Computed values

Q: What does HSEsol give for the strontium palladium hydride SrPdH4 (No. 71) (+3% shear strain between [001] and [100])?
A: The calculated band gap is 2.10 eV.

Task: estimate the HSE06 result for the potassium copper chloride KCuCl2 (No. 122) (+1.5% biaxial strain in the (001) plane).
Answer: calculated band gap 2.98 eV

Task: estimate the r2SCAN result for Al3 As4 In2 P1 (No. 119) (at 4 GPa).
Answer: calculated band gap 1.57 eV

Task: estimate the optPBE-vdW result for the calcium gold silicide CaAuSi (No. 51).
Answer: calculated band gap 0.00 eV

Task: estimate the r2SCAN result for the lanthanum iridium oxide La6IrO12 (No. 148) (+2.4% uniaxial strain along [0001]).
Answer: calculated band gap 1.11 eV

Q: What does HSE06 give for the Nb-Ag compound NbAg4 (No. 87) (-1% biaxial strain in the (001) plane)?
A: The calculated band gap is 0.00 eV.

Task: estimate the r2SCAN result for 4H-germanium (+1.2% biaxial strain in the (11-20) plane) (remark: doubtful: the gap is so narrow that the bands may be crossed or inverted).
Answer: calculated band gap 0.05 eV

Q: What does GW (G0W0 from HSE06) give for B1 Cl2 Cs1 O3 Zn2 (No. 155) (-1.5% biaxial strain in the (0001) plane, other dimensions held)?
A: The calculated band gap is 6.84 eV.